Computed values

amorphous indium gallium zinc oxide with an atomic ratio of In:Ga:Zn = 2:3:1, O atom (neighbours Ga at 1.84 Å (which has 4 O), Ga at 2.06 Å (5 O), In at 2.38 Å (6 O), In at 2.45 Å (6 O); 2.3 Å from the defect) at an O vacancy with one H 5.5 Å away (charge +1; as H on metal; the missing O was bonded to 1 In and 2 Ga; the metals nearest to the vacant site are Ga at 1.8 Å, Ga at 2.1 Å, In at 2.3 Å, Ga at 2.8 Å and Ga at 3.3 Å) / LAK on r2SCAN geometries (remark: such values missed their lab check; a learned potential made the glass) / nuclear quadrupole coupling constant C_Q of ¹⁷O: -3.42 MHz / quadrupole asymmetry parameter η: 0.32
the reaction AlH3(N(CH3)3)* → AlH2(N(CH3)3)* + H* on Al-terminated Al3Ti(110) precovered with 6.4 I per nm², 1.4 nm² cell / harmonic transition-state theory on r2SCAN+rVV10//rev-vdW-DF2 (remark: the same calculation in rev-vdW-DF2 missed its lab check on clean surfaces' barriers; an adsorbed state may be short-lived; the layer has a lower arrangement that the search missed; may be too fast, as any rise to the separated fragments isn't counted) / log10 k_fwd (s⁻¹) at 200 °C: 11.1 / log10 k_fwd (s⁻¹) at 300 °C: 11.5 / log10 k_fwd (s⁻¹) at 400 °C: 11.7
(111)-oriented Si slab terminated with one H per top atom and then given 5.2 I-for-H substitutions per nm², recoil ejection of SiI from the surface, kick along the outward normal to the group SiI as a whole, which has 3 Si-Si bonds to the surface and whose Si lies 2.45 Å below the highest atom, 1.15 nm² cell at 0 K / r2SCAN (remark: Bader's method divides the host's own bonds unreliably) / Bader charge on the kicked Si atom before the kick: 0.32 e / avg. Bader charge (bonded Si neighbors, pre-kick): 0.06 e
o-Hf₀.₅Zr₀.₅O₂(100) on a-SiO₂, O atom (bonded to 1 Si at 1.65 Å, 1 Hf at 2.08 Å and 1 Zr at 2.31 Å; 3.2 Å from the defect's centre; 0.9 Å into the orthorhombic Hf0.5Zr0.5O2 from the interface) at an O vacancy (charge +2; 1.9 Å into the amorphous SiO2 from the interface) in a stack / HSE06 ΔSCF (remark: atoms' shifts narrowly missed their lab check; one small model of the interface; the alloy is an ordered stand-in; includes a wider rearrangement of the stack; atoms move off their sites; the defect has rebonded away from its first site) / O 1s core-level shift relative to the same atom in the defect-free structure: 1.43 eV
non-crystalline In-Ga oxide of metal composition In:Ga = 3:1, In atom (bonded to 6 O at 2.14 to 2.30 Å), defect-free, quenched sample 5 / r2SCAN (remark: such values missed their lab check, which had only other elements; a learned potential made the glass; the sign means little, as η is near 1) / ¹¹⁵In nuclear quadrupole coupling constant (C_Q): 179 MHz / quadrupole asymmetry parameter η: 0.97
the reaction Ru(CH3)Cp(CO)2* → RuCp(CO)2* + CH3* on Ru(0001) precovered with 7.5 NH per nm², 1.59 nm² cell / rev-vdW-DF2 (remark: the layer has a lower arrangement that the search missed) / Ru-C separation at the saddle point for the dissociating bond: 2.56 angstrom / magnitude of the TS imaginary frequency with the slab atoms held fixed: 256 1/cm / Bader charge on the adsorbate in the transition state (net): -0.99 e / ZPE correction to the forward barrier: -0.05 eV
an extra Mo atom in amorphous ZrSiO4, charge 0, mean over cells' lowest sites / HSE06 on r2SCAN geometries (remark: not checked against measurements; a learned potential made the glass) / formation energy with μ_Mo set to the energy of an isolated Mo atom: -1.64 eV
amorphous indium gallium zinc oxide with an atomic ratio of In:Ga:Zn = 1:1:4, In atom (with a share of the trapped electrons; neighbours O at 2.18, 2.22, 2.37 and 2.41 Å; nearest metal Zn at 2.70 Å; 1.45 Å from the defect) at an O vacancy with one H 3.0 Å away (charge -1; as H on metal; the missing O was bonded to 1 In and 2 Zn; the metals nearest to the vacant site are In at 1.5 Å, Zn at 1.7 Å, Zn at 2.6 Å, Ga at 3.1 Å and Zn at 3.1 Å) / r2SCAN (remark: such values missed their lab check, which had only other elements; a learned potential made the glass; metals trap two of the electrons, and in HSE06 such forms are almost never as stable as charge +1) / ¹¹⁵In nuclear quadrupole coupling constant (C_Q): -220 MHz / quadrupole asymmetry parameter η: 0.45
reaction MoH2Cp2* → MoH2(cyclo[CCHCHCHCH])(Cp)* + H* on Si-terminated tetragonal MoSi2(112) precovered with 19.4 Mo per nm², 1.65 nm² cell / r2SCAN+rVV10//rev-vdW-DF2 (remark: the same calculation in rev-vdW-DF2 missed its lab check on clean surfaces' barriers; the clean surface's value is doubtful; it binds differently on the clean surface) / change in transition-state energy from the clean surface, with both energies relative to the gas: -4.31 eV
second transition state in the aqueous cleavage of the Si-C bond of SiF3-CH3 (a cluster model of a low-k organosilicate) by F⁻, 1 further explicit water, etchant at 1 mol/L, associative path; at this point: Si-O forms / B3LYP-D4/C-PCM / modulus of the imaginary frequency ωi: 40 1/cm
amorphous HfO₂ bearing 6.7 OH groups per square nanometer, Mo atom (in a molecule with no bond to the surface; bonded to 6 C) of intact adsorbed Mo(CO)6, coverage 0.84 per nm² / HSE06 ΔSCF on r2SCAN+rVV10 geometries (remark: not checked against measurements; one small patch, and a learned potential made the glass; less sure for a transition metal in a compound) / Mo 3d5/2 binding energy shift referenced to Mo bonded to 6 C in gaseous molybdenum hexacarbonyl: -0.82 eV
bare amorphous Al2O3, surface Al atom (bonded to 5 O; 2.4 Å below the adsorbate-free surface's top heavy atom) beside reacted acetylacetone (enol) (split into C5H7O2 (on Al) and H (on O)), coverage 0.90 per nm² / PBEsol ΔSCF on r2SCAN+rVV10 geometries (remark: one small patch, and a learned potential made the glass; other products may be lower) / Al 2p3/2 chemical shift referenced to the substrate's own Al 2p3/2 line: 0.04 eV
Ga interstitial near the amorphous Al₂O₃/amorphous InGaZn₄O₇ interface, 1.0 Å into the amorphous InGaZn4O7 from interface 1, bonded to 5 O at charge +3, bonded to 3 O + 1 Zn at charge +1 / HSE06 (remark: one site in one model; includes a wider rearrangement of the stack; the defect moves or rebonds away from this site; this method missed its lab check) / disproportionation energy U_eff for 2 D^q → D^(q+1) + D^(q−1), q = +2: -1.73 eV
the reaction Cu(dmap)* → Cu* + dmap* on Al/Cu-terminated η2-CuAl(001) (axes b < c < a), dmap: 1-dimethylamino-2-propoxide / harmonic transition-state theory on RPBE//rev-vdW-DF2 (remark: the surface itself rearranges; DFT didn't follow the whole path) / log10 k_fwd (s⁻¹) at 200 °C: 5.8 / log10 k_fwd (s⁻¹) at 300 °C: 7.0 / log10 k_fwd (s⁻¹) at 400 °C: 7.8 / log10 of the reverse rate constant in s⁻¹ at 300 °C, per site at unit coverages: 9.5
a shorted capacitor of polar (Pca21) Hf0.5Zr0.5O2 (001) between Ti-ended TiN(111) electrodes, 8 cation planes thick, ordered alloy, rock-salt TiN strained to fit the film, single domain, polarization counted from cubic fluorite, with Ge in place of all the outermost cations at its top interface, polarized toward the top interface / r2SCAN+rVV10 (remark: not checked against measurements; an interface reacted; the reference film became distorted at an interface) / change in electron barrier height at the top interface relative to the stoichiometric interface: 1.34 eV
a Ga dangling bond (backed by three N) near the interface of SiO2 on the polar faces of Al0.25Ga0.75N, 0.6 Å into the Al0.25Ga0.75N from interface 1, the metal face, (0001), of Al0.25Ga0.75N against SiO2, total charge 0, reaction: Ga-F + H2O → Ga-OH + HF / HISS (remark: one path at one site in one model; more than one step, with one saddle converged; not checked against measurements) / Ea (forward): 1.41 eV